HSE06 run on GaAs, complex formed by a Ga-on-As antisite and an As-site vacancy, charge 0, spin 1/2, about C1 symmetry, nucleus: As with 4 Ga at 2.45 to 2.50 Å, 4.12 Å from the atom with the most spin (remark: the isotropic part lacks core polarization; in a test radical the isotropic part was over 25% off the all-electron value) finished: principal ⁷⁵As hyperfine value (smallest in size) = 41.9 MHz, principal ⁷⁵As hyperfine value (middle in size) = 44.2 MHz, principal ⁷⁵As hyperfine value (largest in size) = 111 MHz